At the r²SCAN+rVV10 level, reconstructed hydroxylated tetragonal SrTiO3(001) with SrO termination, μ2-OH bridging two Sr plus lattice OH, after adsorption of 6.6 HCl/nm² (surface area of 1.21 nm² per cell) (remark: a rebuilt layer, which a real surface needn't reach; from a provisional projection) shows a mean ICOHP in the unmodified structure for the back bonds to Sr that remain intact when surface O binds 1 added H and is lifted of -1.07 eV and a ⟨ICOHP⟩ of intact O–Sr back bonds after modification (lifted surface O carrying 1 added H) of -1.10 eV.